Computed values

Calculations on the etch reaction ZrF4(s) + 4 Hhfac(g) → Zr(hfac)4(g) + 4 HF(g) of bulk ZrF₄ crystal in C2/c with r2SCAN+rVV10 yield an energy of the overall reaction per atom removed of 1.99 eV. With rev-vdW-DF2//r2SCAN+rVV10, we obtain for the reaction Al* + 3 F* + Ga(NMe2)3(g) → Al vacancy + AlF2(NMe2)(g) + GaF(NMe2)2(g) at a top Al atom (originally bonded to 3 F and 3 O) on fluorinated α-Al₂O₃(0001) with 10.2 F/nm² (1.37 nm² supercell with the surface rebuilt) (remark: r2SCAN+rVV10 missed its lab check on which materials etch; the starting site has a lower form; the surface has many rebuilt forms, and lower ones may exist) an energy of the overall reaction per atom removed of 4.18 eV. With rev-vdW-DF2//r2SCAN+rVV10, we obtain for the reaction Zn* + 2 Hdmae(g) → Zn vacancy holding 2 H + Zn(dmae)2(g) (dmae = 2-dimethylaminoethoxide) at a top Zn atom (originally bonded to 3 O) on bare wurtzite ZnO(10-10) (1.34 nm² cell) (remark: r2SCAN+rVV10 missed its lab check on which materials etch) an energy of the overall reaction per atom removed of -0.28 eV. With RPBE//r2SCAN+rVV10, we obtain for the reaction Hf* + 4 Cl* + 3 HI(g) → Hf vacancy + HfClI3(g) + 3 HCl(g) at a top Hf atom (originally bonded to 4 O and 3 Cl) on Cl-terminated (1̄11) surface of monoclinic HfO₂ with 9.2 Cl atoms per nm² (lateral cell area of 1.31 nm²) (remark: r2SCAN+rVV10 missed its lab check on which materials etch; includes the strain of a crowded layer; may include a rearrangement of the surface) an energy of the overall reaction per atom removed of -2.00 eV. Calculations on the reaction Hf* + 4 F* + 2 HCl(g) → Hf vacancy + HfF2Cl2(g) + 2 HF(g) at a top Hf atom (originally bonded to already come out onto the surface, 6.3 Å from its site, and has 6 F) on F-terminated m-HfO₂(1̄11) (18.3 F nm⁻²) (1.31 nm² supercell with the surface rebuilt) with rev-vdW-DF2//r2SCAN+rVV10 (remark: r2SCAN+rVV10 missed its lab check on which materials etch; the surface has many rebuilt forms, and lower ones may exist; the surface is metastable, as it has a lower form) yield an energy of the overall reaction per atom removed of 2.66 eV. With rev-vdW-DF2//r2SCAN+rVV10, we obtain for the etch reaction AlF3(s) + HNMe2(g) → AlF2(NMe2)(g) + HF(g) of bulk AlF₃ crystal in R-3c (remark: only r2SCAN+rVV10 has a lab check's verdict) an energy of the overall reaction per atom removed of 3.67 eV. Calculations on the reaction In* + 3 F* + 2 pyridine(g) → In vacancy + InF3(py)2(g) (py = pyridine) at a top In atom (originally bonded to 3 O and 3 F) on F-covered bixbyite In₂O₃(111) with 3.4 F atoms per nm² (lateral cell area of 1.78 nm²) with ωB97M-V//r2SCAN+rVV10 (remark: not checked against measurements) yield an energy of the overall reaction per atom removed of 3.89 eV. Calculations on the reaction Ni* + 2 Cl* + 2 CH3OH(g) → Ni vacancy + Ni(OCH3)2(g) + 2 HCl(g) at a top Ni atom (originally bonded to 5 Cl) on NiCl2(10-14) (1.44 nm² cell) with r2SCAN+rVV10 (remark: this method missed its lab check on which materials etch) yield an energy of the overall reaction per atom removed of 4.83 eV.